HSE gives a Sc-on-Al substitution paired with a Ca-on-Al substitution in wurtzite AlN (charge 0, spin 1/2, about C1 symmetry, nucleus: N with 4 Al at 1.85 to 1.90 Å, 2.78 Å from the atom with the most spin) a principal ¹⁴N hyperfine value (smallest in size) of 0.49 MHz, a principal ¹⁴N hyperfine value (middle in size) of 0.51 MHz, a principal ¹⁴N hyperfine value (largest in size) of 11.6 MHz and a core-polarization part of the isotropic ¹⁴N hyperfine coupling of -3.55 MHz.